compound; symmetry; system; functional; result
Y3Zn2Ga; P4/mmm; -; LDA; DOS near E_F (about ±0.4 eV) 0.806 states/eV per atom
BaVAsO6; P312; (11-20) surface, 5.0 Å film; r2SCAN; conduction band minimum below the vacuum level 4.7 eV